Computed values

Formula, Space group, Case, Theory, E_vac − EF [eV]
YCuSb₂(100) slab, #129, 6.4 Å thin film, r2SCAN, 4.31
Rh2Au3Zn4, P-3m1, "(0001) surface, 8.2 Å film", r2SCAN, 4.70
CeCuOTe(100) slab, #129, 8.1 Å thin film, PBEsol+SOC, 2.51
TiNb₂N₃(112̄0) slab, #187, 5.8 Å thin film, r2SCAN, 4.04
Fe₅Si(101) slab, #123, 10.6 Å thin film, PBEsol, 4.23
CoAu₂CuSn₄(112̄0) slab, #156, 8.2 Å thin film, PBEsol, 4.53
Pd6AuIn8, R-3, "(10-11) surface, 12.5 Å film", r²SCAN+SOC, 4.37
PdIrTe₃(110) slab, #36, 8.0 Å thin film, BEEF-vdW, 5.07
NbCo2Cu, Fm-3m, "(110) surface, 4.1 Å film", HSE06, 4.31
PdNi₂InSb(112̄0) slab, #156, 6.3 Å thin film, HSE12s, 4.58
BaScSi(100) slab, #129, 7.2 Å thin film, PBEsol, 2.91
BaTiBi₃(101̄0) slab, #194, 19.5 Å thin film, PBEsol, 3.70
Ba2Ca3Ag2, C2/m, "(001) surface, 8.8 Å film", r²SCAN+SOC, 2.76
PtCu5, P2/m, "(001) surface, 18.7 Å film", r2SCAN, 4.86
IrNi3Se8, P-3m1, "sheet, 1 layer", MS-PBEl, 5.21
LaIrSb(101̄0) slab, #189, 19.4 Å thin film, optB88-vdW, 2.40